DFT results

With harmonic transition-state theory on r2SCAN+rVV10//rev-vdW-DF2, we obtain for splitting of CHNH* into CH* + NH* on the mixed aluminum/ruthenium-terminated RuAl(110) surface (remark: the same calculation in rev-vdW-DF2 missed its lab check on barriers; the slab's lower magnetic state isn't used) a 200 °C forward rate constant, log10(k/s⁻¹) of 5.1, a 300 °C forward rate constant, log10(k/s⁻¹) of 6.6, a 400 °C forward rate constant, log10(k/s⁻¹) of 7.6 and a log10 of the reverse rate coefficient in s⁻¹ per surface site at 300 °C, for unit coverages of the reacting species of -0.7.

With harmonic transition-state theory on RPBE//rev-vdW-DF2, we obtain for the reaction IrCp(CO)2* + O* → Ir(CO)2* + cyclo[CH(O)CHCHCHCH]* on Ir(111) precovered with 7.4 O per nm² (surface cell area 1.61 nm²) (remark: the barrier may be far too high, as the path may not begin at the reactant's lowest pose; the barrier may be too low, as DFT didn't follow the whole path; a lower path may have been missed; DFT didn't follow the whole path; may be too fast, as any rise to the separated fragments isn't counted) a log10 of the forward rate constant in s⁻¹ at 200 °C, per site at unit coverages of -16.4, a log10 of the forward rate constant in s⁻¹ at 300 °C, per site at unit coverages of -11.2 and a log10 of the forward rate constant in s⁻¹ at 400 °C, per site at unit coverages of -7.6.

Calculations on the reaction Mo(PhMe)2* → Mo(cyclo[C(CH2)CHCHCHCHCH])(PhMe)* + H* on Mo(110) precovered with 9.1 O per nm² (surface cell area 1.75 nm²) with harmonic transition-state theory on rev-vdW-DF2 (remark: this method missed its lab check on clean surfaces' barriers; includes a transfer of charge that depends on the cell, and is probably overstated; the barrier may be too high, as the path starts above the reactants' lowest state; the layer rearranges into a higher form than its reference, and a lower one may exist) yield a 200 °C forward rate constant, log10(k/s⁻¹) of 2.6, a 300 °C forward rate constant, log10(k/s⁻¹) of 4.4 and a 400 °C forward rate constant, log10(k/s⁻¹) of 5.6.

With harmonic transition-state theory on RPBE//rev-vdW-DF2, we obtain for the reaction (EtCp)* → CH3CH2CCHCHCHCH* on Co/Si-terminated CoSi2(110) a 200 °C forward rate constant, log10(k/s⁻¹) of 2.5, a 300 °C forward rate constant, log10(k/s⁻¹) of 4.2, a 400 °C forward rate constant, log10(k/s⁻¹) of 5.4 and a log10 kb(300 °C) in s⁻¹, backward reaction of 8.0.

With harmonic transition-state theory on optB88-vdW//rev-vdW-DF2, we obtain for MoCl4* + SiH3* → MoCl3* + SiH3Cl* on Mo5Si3(110) (Si termination) (remark: the same calculation in rev-vdW-DF2 missed its lab check on barriers; a bond is so stretched that an adsorbate may be little more than its pieces; the barrier may be far too high, as the path may not begin at the reactant's lowest pose; the path may not begin at the reactant's pose) a log10 of the forward rate constant in s⁻¹ at 200 °C, per site at unit coverages of -0.9, a log10 of the forward rate constant in s⁻¹ at 300 °C, per site at unit coverages of 1.6 and a log10 of the forward rate constant in s⁻¹ at 400 °C, per site at unit coverages of 3.3.

Calculations on the surface reaction PF2O_ads → PFO_ads + F_ads on single-crystal Pt(111) with harmonic transition-state theory on rev-vdW-DF2 (remark: this method missed its lab check on barriers) yield a 200 °C forward rate constant, log10(k/s⁻¹) of -4.3, a 300 °C forward rate constant, log10(k/s⁻¹) of -1.4, a 400 °C forward rate constant, log10(k/s⁻¹) of 0.7 and a log10 of the reverse rate coefficient in s⁻¹ per surface site at 300 °C, for unit coverages of the reacting species of 7.3.

With harmonic transition-state theory on RPBE//rev-vdW-DF2, we obtain for the reaction Rh(acac)(cod)* → Rh(CH3C(O)CHC(CH2)O)(cod)* + H* on Rh(111) precovered with 15.9 Zn per nm² (1.57 nm² cell, acac: acetylacetonate, cod: 1,5-cyclooctadiene) (remark: may be too fast, as any rise to the separated fragments isn't counted; the reactant is unbound in this method, so this means little) a 200 °C forward rate constant, log10(k/s⁻¹) of -11.9, a 300 °C forward rate constant, log10(k/s⁻¹) of -7.8 and a 400 °C forward rate constant, log10(k/s⁻¹) of -4.8.

Calculations on the step in which adsorbed cyclo[C(CH2CH3)(SiI3)CHCHCHCH] gives up I to the mixed Ni/Si-terminated NiSi(010) surface (axes b < a < c), leaving cyclo[C(CH2CH3)(SiI2)CHCHCHCH]* with harmonic transition-state theory on rev-vdW-DF2 (remark: this method missed its lab check on barriers; the surface itself rearranges; further bonds break past the saddle) yield a 200 °C forward rate constant, log10(k/s⁻¹) of 8.4, a 300 °C forward rate constant, log10(k/s⁻¹) of 9.4, a 400 °C forward rate constant, log10(k/s⁻¹) of 10.0, a log10 of the reverse rate coefficient in s⁻¹ per surface site at 300 °C, for unit coverages of the reacting species of -8.7 and a log₁₀ of the surface reaction probability per collision from the gas phase at 300 °C of 0.0.

Calculations on SiBr2CH3(ads) → SiBrCH3(ads) + Br(ads) on tetragonal MoSi2(110) (Mo/Si termination) with harmonic transition-state theory on r2SCAN+rVV10//rev-vdW-DF2 (remark: the same calculation in rev-vdW-DF2 missed its lab check on barriers; no saddle, and the path may rise further) yield a 200 °C forward rate constant, log10(k/s⁻¹) of 11.3, a 300 °C forward rate constant, log10(k/s⁻¹) of 11.6, a 400 °C forward rate constant, log10(k/s⁻¹) of 11.8 and a log10 of the reverse rate coefficient in s⁻¹ per surface site at 300 °C, for unit coverages of the reacting species of 11.8.

Calculations on *(CH3)3CNH2 → *CH3C(CH2)(CH3)NH2 + *H on CH2CHCH2*-precovered Ru(0001), 2.9 CH2CHCH2* nm⁻² (surface cell area 1.02 nm²) with harmonic transition-state theory on rev-vdW-DF2 (remark: this method missed its lab check on clean surfaces' barriers; may be too fast, as any rise to the separated fragments isn't counted) yield a 200 °C forward rate constant, log10(k/s⁻¹) of 6.2, a 300 °C forward rate constant, log10(k/s⁻¹) of 7.2 and a 400 °C forward rate constant, log10(k/s⁻¹) of 8.0.

With harmonic transition-state theory on optB88-vdW//rev-vdW-DF2, we obtain for the reaction NiCp(NO)* → Ni(Cp)* + NO* on Si-terminated NiSi2(111) precovered with 2.6 N(CH3)2 per nm² (surface cell area 1.15 nm²) (remark: the same calculation in rev-vdW-DF2 missed its lab check on clean surfaces' barriers; may be too fast, as any rise to the separated fragments isn't counted) a 200 °C forward rate constant, log10(k/s⁻¹) of 8.2, a 300 °C forward rate constant, log10(k/s⁻¹) of 9.0, a 400 °C forward rate constant, log10(k/s⁻¹) of 9.5 and a log10 γ (reaction probability per gas-phase collision with the surface, no blocking by the layer, 300 °C) of 0.0.

With harmonic transition-state theory on optB88-vdW//rev-vdW-DF2, we obtain for the reaction Ni(CH2CHCH)(Cp)* → Ni(Cp)* + CH2CHCH* on Ni-terminated δ-Ni2Si(100) (axes b < a < c) (remark: the same calculation in rev-vdW-DF2 missed its lab check on barriers; an adsorbate's ring lies on the surface, and has nearly left its metal) a 200 °C forward rate constant, log10(k/s⁻¹) of 9.4, a 300 °C forward rate constant, log10(k/s⁻¹) of 10.1 and a 400 °C forward rate constant, log10(k/s⁻¹) of 10.6.

Calculations on the reaction Al(CH3)3* → Al(CH3)2* + CH3* on Al/Sc-terminated Al3Sc(111) precovered with 2.5 (MeCp) per nm² (surface cell area 2.03 nm²) with harmonic transition-state theory on r2SCAN+rVV10//rev-vdW-DF2 (remark: the same calculation in rev-vdW-DF2 missed its lab check on clean surfaces' barriers; the surface itself rearranges; the layer rearranges into a higher form than its reference, and a lower one may exist; may include a further rebuilding of the surface) yield a 200 °C forward rate constant, log10(k/s⁻¹) of 6.5, a 300 °C forward rate constant, log10(k/s⁻¹) of 7.2, a 400 °C forward rate constant, log10(k/s⁻¹) of 7.7 and a log10 of the reverse rate coefficient in s⁻¹ per surface site at 300 °C, for unit coverages of the reacting species of 7.6.

With harmonic transition-state theory on r2SCAN+rVV10//rev-vdW-DF2, we obtain for the reaction Ni(CH2CHCH2)2* → Ni(CH2CHCH2)* + CH2CHCH2* on Al/Ni-terminated NiAl(110) precovered with 2.1 CH2CHCH2 per nm² (0.94 nm² cell) (remark: the same calculation in rev-vdW-DF2 missed its lab check on clean surfaces' barriers; may be too fast, as any rise to the separated fragments isn't counted) a 200 °C forward rate constant, log10(k/s⁻¹) of 10.4, a 300 °C forward rate constant, log10(k/s⁻¹) of 11.0, a 400 °C forward rate constant, log10(k/s⁻¹) of 11.4 and a log10 γ (reaction probability per gas-phase collision with the surface, no blocking by the layer, 300 °C) of -0.1.

With harmonic transition-state theory on RPBE//rev-vdW-DF2, we obtain for the splitting of surface-bound Mo(NH3)I3 into surface-bound Mo(NH2)I3 and one hydrogen adatom on the (001) face of beta-Mo2N terminated by molybdenum and nitrogen (remark: close to its periodic image, so may depend on the cell's size; only an estimate, as no saddle converged) a 200 °C forward rate constant, log10(k/s⁻¹) of 8.1, a 300 °C forward rate constant, log10(k/s⁻¹) of 8.9 and a 400 °C forward rate constant, log10(k/s⁻¹) of 9.5.

With harmonic transition-state theory on rev-vdW-DF2, we obtain for the reaction CHC* → CH* + C* on Ru/Si-terminated CsCl-type RuSi(110) precovered with 14.4 Si per nm² (surface cell area 0.97 nm²) (remark: this method missed its lab check on clean surfaces' barriers; an adsorbed state may be short-lived; the surface itself rearranges) a 200 °C forward rate constant, log10(k/s⁻¹) of -6.0, a 300 °C forward rate constant, log10(k/s⁻¹) of -2.6 and a 400 °C forward rate constant, log10(k/s⁻¹) of -0.2.